{"formula": "HCoOCl", "sg": "P63mc", "case": "(11-20) surface, 8.2 Å film", "xc": "HISS", "maximum spin magnetic moment on a single atom [μB]": 2.708}
{"formula": "Cs₃MnO₃", "sg": "P1, No. 1", "xc": "DFT (LDA)", "maximum spin magnetic moment on a single atom [μB]": 3.590}
{"formula": "(112̄0)-oriented MnNiF₆ surface", "sg": "R3̄, No. 148", "case": "slab thickness = 9.9 Å", "xc": "DFT (r2SCAN)", "maximum spin magnetic moment on a single atom [μB]": 2.829}
{"formula": "GdTlSe₂", "sg": "R3̄m, No. 166", "xc": "DFT (r2SCAN)", "maximum spin magnetic moment on a single atom [μB]": 7.021}
{"formula": "(101̄0)-oriented Fe₃Co₂Pt surface", "sg": "P3̄m1, No. 164", "case": "slab thickness = 7.0 Å", "xc": "DFT-PBEsol", "remark": "doubtful: the result may have an error that comes from the set-up or the analysis", "maximum spin magnetic moment on a single atom [μB]": 2.970}
{"formula": "TiRhCoSn", "sg": "F-43m", "xc": "hybrid DFT (HSE06)", "remark": "not the ground state", "maximum spin magnetic moment on a single atom [μB]": 1.822}
{"formula": "Rb₂VSe₅", "sg": "C2, No. 5", "xc": "r²SCAN+rVV10", "remark": "not the ground state", "maximum spin magnetic moment on a single atom [μB]": 1.043}
{"formula": "Fe₉PtPdNi", "sg": "Amm2, No. 38", "xc": "hybrid DFT (HSE06)", "maximum spin magnetic moment on a single atom [μB]": 3.258}